Q: What does r2SCAN+D3(BJ)-ATM give for Sn substituting for P (site 3 of 4) in In2NP [P3m1] (25% Sn) (remark: doubtful)?
A: The net spin moment of the cell is 0.176 μB and the largest spin moment on one atom is 0.062 μB.